Tl₂SrPbI₆ (C2/m)
functional: revPBE
remark: doubtful: it includes the strain energy of another functional's geometry
mixing enthalpy with respect to Cmcm TlPbI₃ and Cmcm TlSrI₃: 1.370 meV atom⁻¹